Calculated properties

Q: What does r2SCAN+rVV10 give for a free-standing θ-Al2O3(001) slab (C2/m) with 6 cation layers (indexed on a 11.8 × 2.9 × 5.6 Å cell, 2×1 cell, with 1 × (O replaced by 2 Cl) on each face per 34 Å² cell) (remark: not checked against measurements)?
A: The d_1,2 (cation layers numbered from the surface, mean of both surfaces) is 2.802 Å, the d_2,3 (cation layers numbered from the surface, mean of both surfaces) is 2.851 Å and the d_3,4 (cation layers numbered from the surface, mean of both surfaces) is 2.603 Å.

Task: estimate the LC-ωPBE-D3(BJ)/SMD//B3LYP-D4 result for hydrolytic cleavage of the silicon–germanium bond of the SiGe model compound Si(SiH3)2(OH)-GeH3 by H2O in an aqueous medium (in neat water with 3 additional explicit waters, direct route without adduct formation) (remark: this method missed its lab check; in ωB97M-V/SMD it lies below a neighboring minimum, so is no barrier from that side).
Answer: Gibbs free energy of the first transition state (Si–O formation, Si–Ge cleavage and H transfer) relative to the separated reactants at 25 °C 80.2 kJ/mol and relative free energy of the second transition structure (H transfer) at 25 °C, with the sum of the isolated reactants set to zero 83.0 kJ/mol